Calculated properties

Compound	Space group	Theory	Theoretical least direct gap [eV]
selenium hexafluoride	R-3, no. 148	hybrid DFT (HSE06)	7.19
MgGa2SnN4	Pmn21, no. 31	hybrid DFT (HSE06)	2.57